1. trigonal W2HfC3 [P-3m1]: PBEsol basal-plane ρλ 8.614 10⁻¹⁶ Ω m², ρλ product along [001] 9.237 10⁻¹⁶ Ω m², isotropic Poisson ratio (VRH) 0.266, polycrystalline longitudinal sound velocity 6.308 km/s, polycrystalline transverse sound velocity 3.563 km/s, Debye temperature (elastic) 533.9 K
2. NiAs-type ScTe [P6_3/mmc]: PBEsol basal-plane ρλ 21.96 10⁻¹⁶ Ω m², ρλ product along [001] 12.48 10⁻¹⁶ Ω m²
3. tetragonal Zn3Pd [I4/mmm]: r2SCAN basal-plane ρλ 9.348 10⁻¹⁶ Ω m², ρλ product along [001] 17.70 10⁻¹⁶ Ω m²
4. tetragonal Au2Pt [I4/mmm]: PBEsol basal-plane ρλ 7.925 10⁻¹⁶ Ω m², ρλ product along [001] 11.03 10⁻¹⁶ Ω m²
5. rhombohedral AlPt2Y [R-3m]: r2SCAN basal-plane ρλ 9.368 10⁻¹⁶ Ω m²
6. CaAg3B [P-6m2]: PBEsol basal-plane ρλ 19.98 10⁻¹⁶ Ω m², ρλ product along [001] 7.310 10⁻¹⁶ Ω m², isotropic Poisson ratio (VRH) 0.370, polycrystalline longitudinal sound velocity 4.013 km/s, polycrystalline transverse sound velocity 1.824 km/s, Debye temperature (elastic) 234.5 K
7. Pt [Fm-3m], +1% uniaxial strain along [001]: OFR2 basal-plane ρλ 3.485 10⁻¹⁶ Ω m², ρλ product along [001] 3.543 10⁻¹⁶ Ω m², E_strain 0.702 meV atom⁻¹, longitudinal stress in uniaxial tension (+) or compression (−) 1.513 GPa
8. rhombohedral Sr4Ca [R-3m]: PBEsol basal-plane ρλ 36.54 10⁻¹⁶ Ω m², ρλ product along [001] 29.29 10⁻¹⁶ Ω m², isotropic Poisson ratio (VRH) 0.279, polycrystalline longitudinal sound velocity 2.919 km/s, polycrystalline transverse sound velocity 1.617 km/s, Debye temperature (elastic) 146.9 K
9. tetragonal Sn2CuCa3 [P4/mmm]: PBEsol basal-plane ρλ 11.51 10⁻¹⁶ Ω m², ρλ product along [001] 30.06 10⁻¹⁶ Ω m², isotropic Poisson ratio (VRH) 0.266, polycrystalline longitudinal sound velocity 4.025 km/s, polycrystalline transverse sound velocity 2.271 km/s, Debye temperature (elastic) 257.2 K
10. YAlGa [P-6m2]: r2SCAN+D3(BJ)-ATM basal-plane ρλ 18.73 10⁻¹⁶ Ω m², ρλ product along [001] 12.04 10⁻¹⁶ Ω m²
11. Pd [R-3m]: r2SCAN+rVV10 basal-plane ρλ 3.965 10⁻¹⁶ Ω m², ρλ product along [001] 7.891 10⁻¹⁶ Ω m², energy relative to fcc 21.82 meV atom⁻¹
12. rhombohedral SnGePAs [R3m], using the ZnGePAs cell parameters: PBEsol basal-plane ρλ 8.953 10⁻¹⁶ Ω m², ρλ product along [001] 9.535 10⁻¹⁶ Ω m²
13. tetragonal TaSiP [P4/nmm]: PBEsol basal-plane ρλ 33.73 10⁻¹⁶ Ω m², ρλ product along [001] 31.74 10⁻¹⁶ Ω m², isotropic Poisson ratio (VRH) 0.254, polycrystalline longitudinal sound velocity 6.151 km/s, polycrystalline transverse sound velocity 3.533 km/s, Debye temperature (elastic) 475.7 K
14. trigonal CuTiB [P-3m1]: PBEsol basal-plane ρλ 13.46 10⁻¹⁶ Ω m², ρλ product along [001] 53.61 10⁻¹⁶ Ω m², isotropic Poisson ratio (VRH) 0.281, polycrystalline longitudinal sound velocity 6.804 km/s, polycrystalline transverse sound velocity 3.753 km/s, Debye temperature (elastic) 554.1 K
15. tetragonal AgAuZr2 [P4/mmm], using the Zr2AuZn cell parameters: PBEsol basal-plane ρλ 5.317 10⁻¹⁶ Ω m², ρλ product along [001] 8.295 10⁻¹⁶ Ω m²
16. tetragonal Cu2Ti [P4/nmm]: PBEsol basal-plane ρλ 11.54 10⁻¹⁶ Ω m², ρλ product along [001] 15.25 10⁻¹⁶ Ω m², isotropic Poisson ratio (VRH) 0.322, polycrystalline longitudinal sound velocity 5.573 km/s, polycrystalline transverse sound velocity 2.855 km/s, Debye temperature (elastic) 404.5 K